Calculated properties

[HSE12] TiZr2TaSe8 in C2/m: average DOS within approximately ±0.4 eV of the Fermi level = 0.251 states/eV per atom
[SOGGA] monoclinic Ag5Pt7 in No. 10, substitutional Zn impurity at the Ag site (next to 5 Ag and 7 Pt), 1-in-10 replacement: average DOS within approximately ±0.4 eV of the Fermi level = 0.861 states/eV per atom
[r²SCAN+SOC] orthorhombic NiPtRuV in No. 47: average DOS within approximately ±0.4 eV of the Fermi level = 0.918 states/eV per atom
[HISS] TiW6 in R-3m, neutral Ti vacancy, 28-atom cell: average DOS within approximately ±0.4 eV of the Fermi level = 0.425 states/eV per atom
[HSEsol] triclinic HfN8Nb5Ta2 in No. 1, neutral antisite Nb on the Ta sublattice (site 1 of 2), 32-atom supercell: average DOS within approximately ±0.4 eV of the Fermi level = 0.209 states/eV per atom
[optB86b-vdW] HfTe3 in P21/m, Sn substituting for Hf, 25% Sn: average DOS within approximately ±0.4 eV of the Fermi level = 0.480 states/eV per atom
[BEEF-vdW] hexagonal Ni5Si3 in No. 193, neutral Si vacancy, 32-atom supercell (remark: doubtful: the average over energy may be far from the value at the Fermi level itself, and can even change the other way): average DOS within approximately ±0.4 eV of the Fermi level = 0.403 states/eV per atom
[vdW-DF2] monoclinic As5Mo4P3 in No. 8, neutral O at an interstitial site, 36-atom supercell: average DOS within approximately ±0.4 eV of the Fermi level = 0.361 states/eV per atom
[r²SCAN+SOC] tetragonal CrNNb in No. 129: average DOS within approximately ±0.4 eV of the Fermi level = 0.367 states/eV per atom
[HSE06 hybrid DFT] rhombohedral Al4C5Zr2 in No. 166, substitutional Ru impurity at the Zr site, 1-in-8 replacement: average DOS within approximately ±0.4 eV of the Fermi level = 0.182 states/eV per atom
[optB88-vdW] Ba4Zn in I4/m: average DOS within approximately ±0.4 eV of the Fermi level = 1.099 states/eV per atom
[r²SCAN+rVV10] Ni3Si in Pm-3m, Mo substituting for Si, 1 in 8: average DOS within approximately ±0.4 eV of the Fermi level = 0.576 states/eV per atom
[TPSS] hexagonal InPd2Sb in No. 187, substitutional Ga impurity at the Sb site, 1-in-8 replacement: average DOS within approximately ±0.4 eV of the Fermi level = 0.473 states/eV per atom
[MS-B86bl] Se8SnTaZr2, sheet: average DOS within approximately ±0.4 eV of the Fermi level = 0.229 states/eV per atom
[DFT-LDA] tetragonal AlCa2O4 in No. 139, neutral O vacancy (next to 2 Al), 35-atom supercell: average DOS within approximately ±0.4 eV of the Fermi level = 0.575 states/eV per atom
[r2SCAN meta-GGA] Ta6CrAlC4 in P-6m2, neutral Cr vacancy, 48-atom cell: average DOS within approximately ±0.4 eV of the Fermi level = 0.312 states/eV per atom, spin polarisation near the Fermi level = 20.78 %, total spin moment ms of the cell = 6.701 μ_B, maximum spin magnetic moment on a single atom = 2.799 μ_B
[r²SCAN+SOC] Nb4AuZnC2 in P-6m2: average DOS within approximately ±0.4 eV of the Fermi level = 0.453 states/eV per atom
[DFT-LDA] trigonal MoSe3TeTi in No. 156: average DOS within approximately ±0.4 eV of the Fermi level = 0.397 states/eV per atom
[r2SCAN meta-GGA] trigonal AlB2La3Pt9 in No. 164, substitutional Lu impurity at the La site (6-fold site), 1-in-6 replacement: average DOS within approximately ±0.4 eV of the Fermi level = 0.297 states/eV per atom
[r2SCAN meta-GGA] trigonal niobium diboride in No. 164, substitutional W impurity at the Nb site, 1-in-18 replacement: average DOS within approximately ±0.4 eV of the Fermi level = 0.341 states/eV per atom
[HSE06 hybrid DFT] monoclinic AgCrF2Te in No. 10, substitutional Cl impurity at the F site, 1-in-12 replacement: average DOS within approximately ±0.4 eV of the Fermi level = 0.145 states/eV per atom, spin polarisation near the Fermi level = 39.85 %, total spin moment ms of the cell = 20.36 μ_B, maximum spin magnetic moment on a single atom = 2.994 μ_B
[DFT-LDA] V3SiC in Pnma: average DOS within approximately ±0.4 eV of the Fermi level = 0.634 states/eV per atom
[DFT (PBEsol)] Sr2Pt3PdSi4 in P-4m2, neutral Sr-on-Pt antisite (4-fold site), 30-atom cell: average DOS within approximately ±0.4 eV of the Fermi level = 0.442 states/eV per atom
[rVV10] monoclinic Hf3S4Se4Ta in No. 8, neutral Se vacancy (site 4 of 4), 24-atom supercell: average DOS within approximately ±0.4 eV of the Fermi level = 0.480 states/eV per atom